Computed values

According to r²SCAN, RuW2 (P-3m1, no. 164) (on the lattice of V2Ru) has a B0 of 555 GPa.
At the GGA-PBEsol level, Co4Pt5In (P4/mmm) shows a B0 of 228 GPa.
According to r²SCAN, Sr2Ag2PtO2Se2 (I4/mmm) has a B0 of 79 GPa.
According to PET-OMAD-S (machine-learned potential), Pb2Sn3Si (P3m1, no. 156) has a B0 of 38 GPa.